{"formula": "Sc₁₆O₂₁", "sg": "P1̄", "xc": "r²SCAN", "decomposition energy ΔE_d (compound minus competing phases) [meV/atom]": 39}
{"formula": "KCaI₃", "sg": "R3c", "xc": "r2SCAN+rVV10", "decomposition energy ΔE_d (compound minus competing phases) [meV/atom]": 39}
{"formula": "Pt₂CuIn", "sg": "P4/mmm", "xc": "r²SCAN", "decomposition energy ΔE_d (compound minus competing phases) [meV/atom]": 9, "D(E_F) [per eV per atom]": 0.26}
{"formula": "BaMg₃S₄", "sg": "Pm", "xc": "r²SCAN", "decomposition energy ΔE_d (compound minus competing phases) [meV/atom]": 184}
{"formula": "BeThN₂", "sg": "Cmc2₁", "xc": "r2SCAN+rVV10", "decomposition energy ΔE_d (compound minus competing phases) [meV/atom]": 72}
{"formula": "cubic PrAlO₃", "xc": "r²SCAN", "decomposition energy ΔE_d (compound minus competing phases) [meV/atom]": 11}
{"formula": "fergusonite LaNbO₄", "xc": "r²SCAN", "decomposition energy ΔE_d (compound minus competing phases) [meV/atom]": -84}
{"formula": "Hg₃Ge₃Si₅O₁₇", "sg": "P1", "xc": "r²SCAN", "decomposition energy ΔE_d (compound minus competing phases) [meV/atom]": 43}
{"formula": "VO₂F", "sg": "P2₁/m", "xc": "r2SCAN+rVV10", "decomposition energy ΔE_d (compound minus competing phases) [meV/atom]": 8}
{"formula": "Rb2HfSe3", "sg": "C2/c", "xc": "r2SCAN+rVV10", "decomposition energy ΔE_d (compound minus competing phases) [meV/atom]": -56}
{"formula": "LiCu₃O₂", "sg": "R3̄m", "xc": "HSE06", "decomposition energy ΔE_d (compound minus competing phases) [meV/atom]": 51}
{"formula": "HfCdBi", "sg": "P4/nmm", "xc": "r²SCAN", "decomposition energy ΔE_d (compound minus competing phases) [meV/atom]": -6, "D(E_F) [per eV per atom]": 0.40}
{"formula": "Hg(IO₃)₂", "sg": "P2₁", "xc": "r2SCAN+rVV10", "decomposition energy ΔE_d (compound minus competing phases) [meV/atom]": 31}
{"formula": "La2LuAl", "sg": "P4/mmm", "xc": "r²SCAN", "decomposition energy ΔE_d (compound minus competing phases) [meV/atom]": 80, "D(E_F) [per eV per atom]": 0.91}
{"formula": "MgRuGe", "sg": "P4/nmm", "xc": "r²SCAN", "decomposition energy ΔE_d (compound minus competing phases) [meV/atom]": -87, "D(E_F) [per eV per atom]": 0.31}
{"formula": "In(SH)S", "sg": "Pmn2₁", "xc": "r²SCAN", "decomposition energy ΔE_d (compound minus competing phases) [meV/atom]": 18}
{"formula": "TlPaO4", "sg": "P4/nbm", "xc": "r²SCAN", "decomposition energy ΔE_d (compound minus competing phases) [meV/atom]": 28}
{"formula": "La₄Ac₂O₆Te₃", "sg": "I4/mmm", "xc": "r²SCAN", "decomposition energy ΔE_d (compound minus competing phases) [meV/atom]": 6}
{"formula": "Cu₂SbS₄", "sg": "P3̄m1", "xc": "r²SCAN", "decomposition energy ΔE_d (compound minus competing phases) [meV/atom]": 32, "D(E_F) [per eV per atom]": 0.41}
{"formula": "SrGaSbO", "sg": "R3m", "xc": "r²SCAN", "decomposition energy ΔE_d (compound minus competing phases) [meV/atom]": -52}
{"formula": "Li₆Si₂O₇", "sg": "P4̄2₁m", "xc": "r²SCAN", "decomposition energy ΔE_d (compound minus competing phases) [meV/atom]": 16}
{"formula": "KSCN", "sg": "Cm", "xc": "r²SCAN", "decomposition energy ΔE_d (compound minus competing phases) [meV/atom]": 66}
{"formula": "HgNbS₂", "sg": "Pmc2₁", "xc": "r2SCAN+rVV10", "decomposition energy ΔE_d (compound minus competing phases) [meV/atom]": -13, "D(E_F) [per eV per atom]": 0.50}
{"formula": "InAlSiO4", "sg": "Pna21", "xc": "r²SCAN", "decomposition energy ΔE_d (compound minus competing phases) [meV/atom]": 35}